DFT results

Formula  Space group  System  Functional  Result
Sc₃Co₆CdIn₂  C2/m  -  GGA-PBEsol  lowest optical-branch frequency at the BZ center (negative for an imaginary mode) 73.71 cm⁻¹
TiPtSi  F4̄3m  pressure: 6 GPa  HSE  calculated lowest direct band-gap energy E_dir 2.703 eV
BeZnGeSiAs₄  I4̄  -  MACE-MPA-0 (machine-learned potential)  E_form -0.2 eV atom⁻¹
MgScGa₂  P4/mmm  -  HISS  lowest optical-branch frequency at the BZ center (negative for an imaginary mode) 113.7 cm⁻¹